Simulation summary

compound & symmetry & method & calculated minimum direct energy gap [eV] \\
\hline
GeSi7 & Pm & r2SCAN+SOC & 0.573 \\